A neutral Cu-on-Se antisite in MoCu3Se4 (P-43m) (32-atom cell) was studied in DFT (r2SCAN), where its mean outward shift of the defect site's first shell of neighbours equals -0.109 Å and its largest shift of a host atom equals 0.199 Å.
VMoS2Te2 (Cm) was studied in rev-vdW-DF2, where its lattice constant a equals 5.823 Å, its lattice constant b equals 3.362 Å, its lattice constant c equals 13.22 Å, its density equals 6.048 g/cm³, its mean distance to the nearest neighbour equals 2.498 Å and its mean distance from Te to its 3 nearest neighbours equals 2.715 Å.
Within DFT (r2SCAN), substitutional boron on the beryllium site in BeAg2SnSe4 (No. 121) (1-in-4 replacement) is found to have a calculated gap between filled and empty levels of 0.000 eV.
Within DFT (r2SCAN), NiAl3 (No. 62) is found to have a density of states within about 0.4 eV of the Fermi level of 0.267 states/eV per atom.